DFT results

At the r2SCAN+rVV10 level, Sc$_3$Ge$_6$SbTe$_{12}$ (space group P-1) shows a net magnetic moment of 0.00 μB per atom.

At the r2SCAN+U level, MnTeO$_5$ (space group P2$_1$/c) shows a shear modulus of 105 GPa and a Young's modulus of 254 GPa.

According to r2SCAN+rVV10, rock-salt CsBr (space group Fm-3m) has a density of 3.75 g/cm³ and a cohesive energy of 3.15 eV/atom. In the lab, CsBr (CsCl structure, Pm-3m) shows a density of 4.45 g/cm³ (293 K, X-ray). In the lab, CsBr (Pm-3m) shows a cohesive energy of 143.4 kcal/mol, or 3.109 eV per atom (298 K).

At the r²SCAN level, KSc4GeS4 (space group R-3m) shows a bulk modulus of 71 GPa.

At the HSE06 level, Bi$_2$Sb$_2$TeSe$_5$ (space group P2/m) shows a calculated least direct gap of 0.71 eV.

According to r²SCAN, ReIr$_2$O$_6$ (space group P4$_2$/mnm) has a shear modulus of 98 GPa and a Young's modulus of 264 GPa.

At the r²SCAN level, Pb5Hf4ZrO15 (space group R-3) shows a formation energy of -2.71 eV per atom.

According to r²SCAN, NbTlO$_3$ (001) (space group P4mm) (remark: may be polar) has a surface energy of 0.90 J/m².

According to r²SCAN, Pt$_2$MnCr (space group P4/mmm) has a bulk modulus of 189 GPa.

At the RPBE level, CoNi$_2$NaO$_4$ (021) (space group Cmmm) shows an adsorption energy of CO by RPBE of -1.03 eV, an adsorption energy of H2O by RPBE of -0.37 eV and an adsorption energy of CO less that of H2O by RPBE of -0.66 eV.

At the r2SCAN+rVV10 level, Nb$_7$NiS$_{16}$ (space group P2$_1$/m) shows a formation energy of -1.08 eV per atom.

At the r²SCAN level, Zn$_{24}$Ir$_8$B (space group P-1) shows a net magnetic moment of 0.00 μB per atom.

At the r²SCAN level, La2Al2O (space group Fd-3m) shows a calculated band gap of 0.00 eV.

According to HSE06, MoCa$_2$SrO$_6$ (space group P-1) has a calculated least direct gap of 3.92 eV.

According to r2SCAN+U, tetragonal MnLiO$_2$ has a calculated band gap of 1.91 eV.

According to r2SCAN+rVV10, AlBiTe$_2$ (11-21) (space group P-3m1) (remark: perhaps lowered by a distortion) has a surface energy of 0.20 J/m².